With r²SCAN+rVV10, we obtain for La6Si3Te14 (P3, trigonal) a magnetic moment of 0.0 μB per atom.

With r2SCAN, we obtain for ScNiGe2 (Cmcm, orthorhombic) a volume of 16 Å³ per atom.

With r²SCAN+rVV10, we obtain for Cs4I3Cl (P4/mmm, tetragonal) a density of 4.51 g cm⁻³ and a cohesive energy of 3.01 eV atom⁻¹.

Calculations on SrSe2O5 (P-1) with r²SCAN+rVV10 yield a ΔHf of -1.6 eV atom⁻¹.

Calculations on Na2MnS6 (R-3, rhombohedral) with r2SCAN yield a ΔHf of -0.7 eV atom⁻¹.

Calculations on Mg3NiS4 (R-3m, rhombohedral) with r2SCAN yield a ΔHf of -1.3 eV atom⁻¹.

Calculations on Be4OF6 (Pmn21, orthorhombic) with r²SCAN+rVV10 yield a volume of 10 Å³ per atom.

Calculations on PbGeTe2 (R3m, rhombohedral) with HSE06 yield a calculated smallest direct band-gap energy Eg,dir of 1.14 eV.